orthorhombic CuScSi₂ (Cmcm, #63) / r2SCAN meta-GGA / nearest-neighbour Cu–Si distance 2.23 Å / nearest-neighbour Sc–Si distance 2.88 Å
monoclinic InIr₂La₈ (C2/m, #12) / r2SCAN meta-GGA / nearest-neighbour La–Ir distance 2.90 Å / La–La nearest-neighbor distance 3.24 Å / nearest-neighbour La–In distance 3.53 Å
tetragonal ordered Sr₀.₉₃₇₅Ca₀.₀₆₂₅ (P4/mmm, #123) / r2SCAN meta-GGA / nearest-neighbour Sr–Ca distance 4.21 Å / Sr–Sr nearest-neighbor distance 4.21 Å
monoclinic PuK₂Br₆ (C2/m, #12) / r2SCAN+U / nearest-neighbour Pu–Br distance 2.76 Å / nearest-neighbour K–Br distance 3.32 Å
K3InCl6 (P21/c) / r2SCAN+rVV10 / nearest-neighbour In–Cl distance 2.48 Å / nearest-neighbour K–Cl distance 2.98 Å
orthorhombic Bi₂BaF₁₁ (Ibam, #72) / r2SCAN meta-GGA / nearest-neighbour Bi–F distance 2.06 Å / nearest-neighbour Ba–F distance 2.65 Å
monoclinic Al₃Ti₈ (C2/m, #12) / r2SCAN meta-GGA / Ti–Ti nearest-neighbor distance 2.78 Å / nearest-neighbour Ti–Al distance 2.81 Å
rhombohedral Cu₂S₃O₁₂ (R-3, #148) / r2SCAN meta-GGA / nearest-neighbour S–O distance 1.47 Å / nearest-neighbour Cu–O distance 1.95 Å
monoclinic PdRb₄O₄ (C2/m, #12) / r2SCAN meta-GGA / nearest-neighbour Pd–O distance 1.95 Å / nearest-neighbour Rb–O distance 2.76 Å
tetragonal Co₄LaNaP₄ (P4/mmm, #123) / r2SCAN meta-GGA / nearest-neighbour Co–P distance 2.19 Å / nearest-neighbour Na–P distance 2.93 Å / nearest-neighbour La–P distance 3.15 Å
TiNbVZn (P4mm) / r2SCAN meta-GGA / nearest-neighbour Nb–V distance 2.69 Å / nearest-neighbour Ti–Zn distance 2.73 Å
monoclinic C₁₁H₁₁Br₂N₂Sb (P2₁/m, #11) / r2SCAN+rVV10 / nearest-neighbour H–C distance 1.08 Å / nearest-neighbour N–C distance 1.34 Å / nearest-neighbour C–Sb distance 2.14 Å / nearest-neighbour H–Br distance 2.73 Å
BaZn3Al3 (P21/m) / r2SCAN meta-GGA / nearest-neighbour Zn–Al distance 2.57 Å / nearest-neighbour Ba–Zn distance 3.33 Å
trigonal Pt₂RhYSi₂ (P-3m1, #164) / r2SCAN meta-GGA / nearest-neighbour Pt–Si distance 2.40 Å / nearest-neighbour Rh–Si distance 2.65 Å / nearest-neighbour Y–Pt distance 3.07 Å
monoclinic Pd₃NiZrHf₂As₄ (Pm, #6) / r2SCAN meta-GGA / nearest-neighbour Ni–As distance 2.36 Å / nearest-neighbour Pd–As distance 2.48 Å / nearest-neighbour Hf–As distance 2.66 Å / nearest-neighbour Zr–As distance 2.77 Å
Cs2US2F2 (C2/m) / r2SCAN+rVV10 / nearest-neighbour U–F distance 2.17 Å / nearest-neighbour U–S distance 2.73 Å / nearest-neighbour Cs–F distance 2.94 Å
hexagonal ScYCTe (P-6m2, #187) / r2SCAN meta-GGA / nearest-neighbour Sc–C distance 2.46 Å / nearest-neighbour Y–C distance 2.52 Å / nearest-neighbour Sc–Te distance 2.96 Å / nearest-neighbour Y–Te distance 3.10 Å
tetragonal AlZnPd₆ (P4/mmm, #123) / r2SCAN meta-GGA / nearest-neighbour Pd–Al distance 2.72 Å / Pd–Pd nearest-neighbor distance 2.72 Å / nearest-neighbour Pd–Zn distance 2.74 Å
monoclinic MnCsP₄O₁₂ (P2₁, #4) / r2SCAN+U / nearest-neighbour P–O distance 1.46 Å / nearest-neighbour Mn–O distance 1.91 Å / nearest-neighbour Cs–O distance 2.94 Å
orthorhombic VAg₅S₄Br₂ (Amm2, #38) / r2SCAN meta-GGA / nearest-neighbour V–S distance 2.18 Å / nearest-neighbour Ag–S distance 2.50 Å / nearest-neighbour Ag–Br distance 2.72 Å
tetragonal Co₄Fe₃Si (I4/mmm, #139) / r2SCAN meta-GGA / nearest-neighbour Fe–Co distance 2.43 Å / nearest-neighbour Co–Si distance 2.44 Å
Ca2Pt3InGe4 (P-4m2) / r2SCAN meta-GGA / nearest-neighbour Pt–Ge distance 2.44 Å / nearest-neighbour In–Ge distance 2.69 Å / nearest-neighbour Ca–Ge distance 3.23 Å
monoclinic Sn₃Cs₂Sb₂S₁₀ (P2₁/c, #14) / r2SCAN+rVV10 / nearest-neighbour Sn–S distance 2.39 Å / nearest-neighbour Sb–S distance 2.44 Å / nearest-neighbour Cs–S distance 3.40 Å
monoclinic NpPb₂Na₃Se₆ (C2/m, #12) / r2SCAN+rVV10 / nearest-neighbour Np–Se distance 2.82 Å / nearest-neighbour Na–Se distance 2.97 Å / nearest-neighbour Pb–Se distance 2.99 Å